First-principles data

- SrBi2HfO6 (R3, rhombohedral): r²SCAN+D3(BJ) mh* (harmonic average over directions) 3.051 m_e